First-principles data

Sc3SbO6 [P-3] | r2SCAN+D4 | formation energy -3.25 eV per atom